Calculated properties

r2SCAN+rVV10 run on amorphous germanium-tellurium-selenium-sulfur (16 at.% Ge, 38 at.% Te, 28 at.% Se and 18 at.% S) (remark: a learned potential made the glass) finished: mass per unit volume = 4.541 g/cm^3, E-modulus = 16.7 GPa, mean coordination number ⟨r⟩ = 2.40, mean bond length = 2.485 Å, per-atom formation energy = -0.0613 eV per atom
r2SCAN+rVV10 run on a-Si₀.₆Li₀.₂P₀.₂Ox (remark: a learned potential made the glass) finished: mass per unit volume = 2.311 g/cm^3, E-modulus = 61.9 GPa, mean cationic coordination number ⟨CN⟩ = 3.96, mean bond length = 1.671 Å, per-atom formation energy = -2.75 eV per atom